Calculated properties

Q: What does r2SCAN ΔSCF on r2SCAN+rVV10 geometries give for a Cl atom (in Cl5W; bonded to W; one of 3 alike) of reacted WCl6 (split into Cl5OW (with O from the slab, on Al) and Cl (on Al)) on bare (0001) surface of α-Al₂O₃ (θ = 0.73 nm⁻²) (remark: not checked against measurements; other products may be lower)?
A: The initial-state contribution to the chlorine 2p3/2 chemical shift from chlorine bonded to tungsten in WCl₆ vapour is -0.31 eV.